formula & space group & functional & average volume per atom [A^3/atom] \\
\hline
MgTaNbO$_{6}$ & P$\bar{4}$2$_{1}$m & DFT-PBEsol & 11.4 \\